DFT results

crystal & symmetry & system & theory & remark & result \\
\hline
the reaction H2O* → OH* + H* on Si-terminated TaSi2(10-12) & - & - & harmonic transition-state theory on rev-vdW-DF2 & this method missed its lab check on barriers; the surface itself rearranges & log10 of the forward rate coefficient in s⁻¹ at 200 °C 9.0; log10 of the forward rate coefficient in s⁻¹ at 300 °C 9.4; log10 of the forward rate coefficient in s⁻¹ at 400 °C 9.8; log₁₀(k_−1/s⁻¹), reverse step, per site with θ = 1 for each reacting adsorbate, T = 300 °C 0.7; log10 of the reactive sticking probability at 300 °C -2.4 \\
(0001) face of beta-Si₃N₄ carrying 6.0 NH₂ sites and 6.0 NH sites per nm² & - & band of the antisymmetric C-H stretch of CH3 bonded to C (2 modes per cell) at the reacting site after the step N-H* + Si(nPr)Cl3 → N-Si(nPr)Cl2* + HCl, 1.5 nm² cell & GGA-PBEsol & the product may have lower forms & average length of the stretching bonds 1.104 Å \\
CH₃CH(CH₃)NC(CH₃)(O)NC(CH₃)CH₃* dissociation into CH₃CH(CH₃)NC(CH₃)O* and CH₃C(CH₃)N* on Co(0001) & - & - & RPBE//rev-vdW-DF2 & - & reaction barrier measured from the adsorbed reactant 0.71 eV \\
(100) surface of HfF₄ & - & top Hf atom (originally bonded to 6 F) carrying 3 CF3COO (the surface has 3 F fewer), 1.52 nm² cell & r²SCAN+rVV10 & - & Bader net atomic charge (NAC) of Hf 2.93 e; total ligand charge by Bader partitioning -2.07 e; outward displacement of the Hf atom 0.01 Å; shortest Hf–surface bond length 2.06 Å; number of surface bonds retained by the Hf atom 5 \\
amorphous indium gallium zinc oxide with an atomic ratio of In:Ga:Zn = 4:1:1 & - & O atom (bonded to 3 In; 1.64 Å from the defect) at interstitial H (charge +1; as a hydroxyl; nearest metals Zn at 2.4 Å, In at 2.5 Å, In at 2.6 Å, In at 2.7 Å and In at 2.7 Å) & r²SCAN & not checked against measurements; a learned potential made the glass; without the cell's charged background, about 0.2 eV higher per unit of positive charge; with the core hole its sign may differ & ΔE_B(O 1s, initial state) with respect to the pristine-film O average -0.51 eV; initial-state ΔBE(O 1s) vs. the same atom without the defect 0.28 eV \\
low-density amorphous InGaZnO₄ (5.53 g/cm³) & - & In atom (bonded to 5 O and 1 H; to 6 O without the defect; 2.15 Å from the defect) at an O vacancy holding one H (charge +1; as H on metal; the missing O was bonded to 1 In and 2 Ga; nearest metals Ga at 1.7 Å, In at 2.2 Å, Ga at 2.5 Å, Zn at 3.0 Å and Ga at 3.5 Å) & LAK on r²SCAN geometries & such values missed their lab check, which had only other elements; a learned potential made the glass & ¹¹⁵In NQCC (C_Q) 218 MHz \\
Σ43 (761)[-111] symmetric tilt grain boundary in diamond-cubic Si & - & - & r²SCAN & not checked against measurements; may depend on the cell's size & specific grain boundary energy 0.589 J/m²; volume expansion per unit grain boundary area 0.01 Å \\
amorphous WO3 with 4.1 OH per nm² (a model of tungsten's native oxide) & - & reaction O-H* + MoF6 → O-MoF5* + HF, 1.46 nm² cell & r²SCAN+rVV10 & not checked against measurements; one patch of a glass that a learned potential made & energy of the separated products relative to the separated reactants -0.31 eV \\
SnS-structured SnS in the monolayer limit & - & at +1% biaxial strain, relaxed from a polar start & HSE06 on r²SCAN+rVV10 geometries & not checked against measurements & calculated band gap E_g 2.28 eV \\
amorphous indium gallium zinc oxide with an atomic ratio of In:Ga:Zn = 1:2:1 & - & O atom (neighbours Ga at 1.81 Å (which has 4 O), In at 2.10 Å (5 O), In at 2.19 Å (6 O); 2.87 Å from the defect) at an O vacancy (charge +2; the missing O was bonded to 1 In, 1 Ga and 1 Zn; nearest metals Zn at 2.1 Å, Ga at 2.7 Å, In at 2.9 Å, Zn at 3.4 Å and Ga at 3.5 Å) & LAK ΔSCF on r²SCAN geometries & not checked against measurements; a learned potential made the glass; includes a lasting rearrangement of the glass; without the cell's charged background, about 0.2 eV higher per unit of positive charge & O 1s XPS binding energy shift vs. the mean over O atoms in the defect-free film 0.10 eV \\
Cu (111), bare & - & reaction Hf(NEtMe)4 → C12H31HfN4* + H* (by C-H scission; Hf(NEtMe)4 = tetrakis(ethylmethylamido)hafnium) at a full inhibitor layer of ethanol (bound by EtOH → C2H5O* + ½ H2; 4.7 per nm²), less one molecule per cell,, 1.48 nm² cell, gas at 10 Pa & transition-state theory on rev-vdW-DF2//r²SCAN+rVV10 & not checked against measurements; a product has no bond to the surface, and might desorb; assumes that the H is carried off; with estimated vibrations & log10 of net reaction events per site per second at 150 °C, disregarding competing reactions -9.3; log10 of net reaction events per site per second at 250 °C, disregarding competing reactions -8.4; log10 of net reaction events per site per second at 350 °C, disregarding competing reactions -7.7 \\
second transition state in the aqueous cleavage of the Si-H bond of Si(OSiH3)2(SiH3)-H (a cluster model of silicon's native oxide) by water & - & 3 further explicit waters, in pure water, associative path; at this point: Si-H breaks and 2 H transfers & ωB97M-V/SMD//B3LYP-D4 & - & Wiberg index of the scissile Si–H bond to the leaving group 0.45; IAO atomic charge at the Si centre 1.35 e; IAO-derived partial atomic charge on the H being displaced -0.32 e \\
the gas-phase dissociation IrCp(C2H4)(CO)⁺ → Ir(C2H4)(CO) + Cp⁺ & - & - & ωB97M-V//ωB97X-D3(BJ) & not checked against measurements & energy of dissociation at 0 K 5.24 eV \\
alpha-NbO₂ & I4₁/a & point defect S_{O}, on the 16f site with 3 Nb neighbours at a mean 2.04 Å & r²SCAN & this charge state isn't settled & nearest-neighbor S-Nb distance (charge state +2) 2.34 Å; off-centre displacement of the S atom at charge +2 0.12 Å \\
F-terminated β-Ga₂O₃(010) (11.6 F/nm²) & - & reaction Ga* + 3 F* + H(Me2amd)(g) → Ga vacancy + GaF2(Me2amd)(g) + HF(g) (Me2amd = N,N'-dimethylacetamidinate) at a top Ga atom (originally bonded to 3 F and 2 O), 1.37 nm² cell & HSE06-D3(BJ)//r²SCAN+rVV10 & r2SCAN+rVV10 missed its lab check on which materials etch; the surface is metastable, as it has a lower form & ΔE_rxn per atom removed (overall reaction) 3.58 eV \\
a regular Hf atom (as a self-trapping site) near the interface of amorphous HfO2 on amorphous SiO2 & - & 1.7 Å into the amorphous HfO2 from interface 1, at a site bonded to 6 O & HSE & one site in one model; the glass itself may hold the carrier; this method missed its lab check; includes rebonding & vertical charge transition level above the VBM of amorphous HfO₂ (charge -1 → 0) 3.73 eV; relaxation energy after the vertical transition from charge -1 to 0 1.39 eV; configuration-coordinate difference ΔQ between the 0 and -1 charge states 16.6 amu^½ Å \\
gaseous ZrCl2(Me-amd) & - & name: dichloro(N,N'-dimethylacetamidinato)zirconium & ωB97M-V//ωB97X-D3(BJ) & not checked against measurements & first adiabatic ionization energy 5.88 eV \\
LaPtGe & I4₁md & r2SCAN structure & r²SCAN with spin–orbit coupling + Boltzmann transport with a constant mean free path & the same calculation in r2SCAN missed its lab check & ordinary R_H at 295 K (H ∥ a, low-field limit, negative if electron-like) 2.60 ×10⁻¹⁰ m³/C; 295 K low-field ordinary Hall coefficient (B along c, electrons negative, holes positive) -0.563 ×10⁻¹⁰ m³/C; direction-averaged ordinary low-field Hall coefficient R_H at 295 K (negative for electrons) 1.54 ×10⁻¹⁰ m³/C \\
amorphous indium gallium zinc oxide with an atomic ratio of In:Ga:Zn = 1:4:1 & - & O atom (bonded to 1 In and 2 Ga; 2.59 Å from the defect) at an O vacancy holding one H (charge -1; as H on metal; the missing O was bonded to 1 In and 2 Ga; nearest metals Ga at 1.4 Å, In at 1.9 Å, Ga at 2.1 Å, In at 3.4 Å and Ga at 3.5 Å) & HSE06 on r²SCAN geometries & such values missed their lab check; a learned potential made the glass; metals trap two of the electrons, and in HSE06 such forms are almost never as stable as charge +1 & ¹⁷O NMR quadrupolar coupling parameter C_Q 5.59 MHz \\
gaseous 2-C4F6 & - & name: hexafluoro-2-butyne & PBE0-D3(BJ)//ωB97X-D3(BJ) & this method's mean absolute error is over its lab check's limit & AEA 0.99 eV \\
the reaction CH2CHCHCH2* → CH2CHCCH2* + H* on Rh(211) & - & - & rev-vdW-DF2 & - & r(C···H) of the scissile bond in the transition structure 1.64 Å; modulus of the imaginary harmonic frequency of the transition structure on a rigid slab 772 1/cm; net Bader charge on the adsorbate in the activated complex -0.21 e; ZPE correction to E_a,fwd -0.15 eV \\
4H-SiC & - & point defect Al_{C}, 4H polytype, hexagonal (h) C site, charge +1, 2 unpaired electrons, no free-carrier scattering, 1e20 defects/cm³, 300 K, relaxation-time approximation & PBEsol (partly with r²SCAN force constants) + T-matrix and Boltzmann transport & the same calculation in r2SCAN missed its lab check on dopants that give free carriers; the defect's scattering is probably a little low; leaves out scattering by the defect's spin or reorientation; from a small supercell, whose images affect the defect strongly; sensitive to a small gap between the defect's levels & phonon frequency f_50 at 50% of the accumulated κ_ph 2.3 THz; Λ_ph at 50% cumulative κ_ph 1600 nm \\
amorphous In-Ga-Zn oxide (In:Ga:Zn = 3:1:1) & - & Ga atom (bonded to 5 O; 3.41 Å from the defect) at interstitial H (charge -1; as H on metal; nearest metals Zn at 1.7 Å, In at 1.9 Å, In at 3.0 Å, In at 3.3 Å and Ga at 3.4 Å) & LAK on r²SCAN geometries & such values missed their lab check; a learned potential made the glass; usually not the lowest form at this charge; the sign means little, as η is near 1 & nuclear quadrupole coupling constant C_Q of ⁷¹Ga -14.0 MHz \\
aqueous [NiF2(OH)(H2O)3]⁻ & - & distorted octahedral, triplet & B3LYP-D4/C-PCM with no outer waters & - & length of the O–H bond to the most positive H atom 0.971 Å; ZPE 231.1 kJ mol⁻¹; CN(Ni) 6 \\